Simulation summary

* scheelite-type AgO4Re: r2SCAN meta-GGA zz component of the O electric-field-gradient tensor in its principal axis system 3.47 ×10²¹ V/m², oxygen electric field gradient (EFG) asymmetry parameter 0.48, magnitude of the O quadrupole coupling constant 2.15 MHz, frequency of the uppermost O NQR line 0.619 MHz
* CaMg8Sr3 [R3m]: r2SCAN meta-GGA density of states at the Fermi level 0.75 per eV per atom
* BaLaSb2Te6 [P21/c]: r²SCAN+rVV10 me* (DOS) 0.94 m_e, effective density of states in the conduction band at 300 K 2.3e+19 per cm³, energy distance from the lowest conduction band to the next 0.00 eV, mh 0.39 m_e, mdh* 1.5 m_e, 300 K effective density of valence-band states NV 4.6e+19 per cm³
* AgClHgSe [Pbam]: r²SCAN+rVV10 magnitude of the Cl quadrupole coupling constant 9.92 MHz, frequency of the uppermost Cl NQR line 4.99 MHz
* Ca4PdAg [P4/mcc]: r2SCAN meta-GGA electron occupation of the 4d subshell per palladium atom 9.7, occupied Pd 4d band centre relative to EF -2.97 eV, electron occupation of the 4d subshell per silver atom 9.9, occupied Ag 4d band centre relative to EF -5.08 eV
* AgGa11Sn [C2/m]: r2SCAN meta-GGA real dielectric function ε1(633 nm) -47, imaginary permittivity ε″ at 633 nm 25
* Br8MnNa3Tl3 [R-3m]: r²SCAN+U+rVV10 shifted to the HSE06 gap static refractive index n(0) 1.92, high-frequency dielectric constant 3.70, index of refraction at 589 nm 1.99, long-wavelength birefringence 0.093, birefringence at a wavelength of 589 nm 0.110, Abbe coefficient 21
* C2Rb2 [Pnma]: r2SCAN meta-GGA me* (DOS) 5.4 m_e, effective density of states in the conduction band at 300 K 3.2e+20 per cm³, energy distance from the lowest conduction band to the next 0.00 eV, mh 3.3 m_e, mdh* 6.0 m_e, 300 K effective density of valence-band states NV 3.7e+20 per cm³
* SrAgMgF6 [P42nm]: HSE06 hybrid DFT maximum magnitude of the atomic-sphere moment μ(Ag) 0.65 μ_B, maximum magnitude of the atomic-sphere moment μ(F) 0.10 μ_B
* AuMg6Pd2 [P42/mnm]: r2SCAN meta-GGA mean Mg Bader volume 7.5 Å3, mean Pd Bader volume 42.4 Å3, mean Au Bader volume 32.4 Å3
* Pd8Zn [I4/mmm]: r2SCAN meta-GGA cell volume per atom 14.7 Å³/atom
* OSnZr3 [Cmcm]: r2SCAN meta-GGA average QTAIM charge of Zr 1.09 e, average QTAIM charge of Sn -1.77 e, average QTAIM charge of O -1.50 e
* SrLa3Mg4 [Pmmm]: r2SCAN meta-GGA electron occupation of the 5d subshell per lanthanum atom 2.8, occupied La 5d band centre relative to EF -1.06 eV, electron occupation of the 4f subshell per lanthanum atom 0.1, occupied La 4f band centre relative to EF -0.59 eV
* Au2NiTa [P4mm]: r2SCAN meta-GGA density of states at the Fermi level 0.61 per eV per atom
* Ir3Pt [R-3m]: r2SCAN meta-GGA cell volume per atom 14.5 Å³/atom
* HfMnO6Pt [P42nm]: r²SCAN+U cell volume per atom 10.9 Å³/atom
* CGaTiV [P-6m2]: r2SCAN meta-GGA interband ε2 at 3 eV 16, interband ε2 at 5 eV 16
* Hf4Zr2Ga3N3 [C2/c]: r2SCAN meta-GGA density of states at the Fermi level 0.33 per eV per atom
* Co4NbTi5 [P4/mmm]: r2SCAN meta-GGA average QTAIM charge of Ti 1.22 e, average QTAIM charge of Nb -0.69 e, average QTAIM charge of Co -1.36 e
* CuNi3S8Sn2 [Imm2]: r2SCAN meta-GGA net magnetization 0.07 Bohr magnetons per atom
* Ca2N4NaRe [Pmn21]: HSE06 hybrid DFT theoretical min. direct gap 3.94 eV, bandgap calculated with spin–orbit coupling (SOC) 3.78 eV, theoretical minimum direct band gap with spin-orbit coupling 3.87 eV
* Ag2Zn [P-3m1]: r2SCAN meta-GGA interband ε2 at 0.5 eV 5.2, interband ε2 at 0.75 eV 1.3, interband ε2 at 1 eV 0.66, interband ε2 at 1.25 eV 2.1, interband ε2 at 1.5 eV 8.1, interband ε2 at 2 eV 4.5
* β-F6Li3Ti: r²SCAN+U VB1–VB2 splitting in the spin channel of the VBM 0.00 eV
* Cs4O5Rb2Zn2 [C2/m]: r2SCAN meta-GGA hole eff. mass (b direction) 11 m_e, m*h (16° off [101]) 12 m_e, m*h (17° off [10−1]) 32 m_e